Calculated properties

| Crystal | Symmetry | Case | Method | Remark | Result |
|---|---|---|---|---|---|
| BaCa2As2 | P-3m1 | - | DFT (PBEsol) | without LO-TO splitting | ω_max(Γ) 205 cm^-1 |
| KCl3 | R-3m | - | rSCAN | - | calculated band-gap energy 2.7 eV |
| MgCd2Zn3Se6 | P3m1 | - | MACE-MPA-0 (machine-learned potential) | - | bulk modulus B0 47 GPa |
| ZrTiNbAu | P4mm | - | DFT (r2SCAN) | doubtful | mean Fermi velocity ⟨vF⟩ 3.546 10⁵ m/s |
| W2MoS6 | Cm | +1.2% biaxial strain in the (001) plane | DFT (r2SCAN) | - | calculated band-gap energy 1.1 eV |
| Au2SnCuIn2 | P-4m2 | - | SevenNet-l3i5 (machine-learned potential) | - | lowest zone-center optical phonon frequency (negative if imaginary) 20.67 cm^-1 |
| LaAgBi2 | P4/nmm | - | vdW-DF-cx | - | DOS within ~0.2 eV of EF 0.329 states/eV per atom |
| IrPt3 | I4/mmm | - | hybrid DFT (HSE06) | - | DOS within ~0.2 eV of EF 0.909 states/eV per atom; mean Fermi velocity ⟨vF⟩ 4.462 10⁵ m/s |